DFT results

α-quartz silicon dioxide in P3221, defect pair of an interstitial H atom and a Sn-on-Si substitution, charge 0, spin 1/2, about C1 symmetry, nucleus: O with 1 Si at 1.60 Å and 1 Sn at 2.01 Å, 2.01 Å from the atom with the most spin by DD-PBE0 on HSE06 geometries -> isotropic ¹⁷O HFCC -79.2 MHz, electron–nuclear dipolar coupling constant T for ¹⁷O (A∥ = A_iso + 2T) -22.5 MHz, eQV_zz/h at the ¹⁷O nucleus -4.33 MHz, integrated spin magnetization in the atom's Voronoi volume 0.130 electrons